Computed values

* zinc-blende magnesium selenide, +2.4% biaxial strain parallel to (111), zero out-of-plane strain: PET-OMAD-S (machine-learned potential) energy relative to the unstrained cell 9.134 meV/atom, mean in-plane stress, positive in tension 2.261 GPa
* AsAuSr in P-6m2: MS-PBEl formation energy -0.97 eV per atom